crystal, case, theory, remark, "d(H_ads–Al_surf), shortest [Å]", total Bader charge of the adsorbed molecule [e]
"amorphous Al2O3 with 7.2 OH per nm², carrying the product of MoF6 → MoF5* + F* (with one of the surface's O pulled off it and onto the Mo in the product's settled form, so that the unit has no bond to the surface)", "H2 adsorbed, 1.11 nm² cell", r²SCAN+rVV10, one patch of a glass that a learned potential made; the precursor's own reaction is doubtful; the slab has a lower form, 2.56, 0.00